DFT results

With PBE, we obtain for AlGeNi2 [Fm-3m, #225] a lowest optical phonon at the zone centre (negative if imaginary) of 126.1 cm⁻¹. Calculations on Mo3NbSe8 [Pmm2, #25] with GFN1-xTB (tight binding) (remark: doubtful: it relaxed to a cell whose proportions differ from the given one's by over 8%) yield a volume of 19.2 Å³/atom.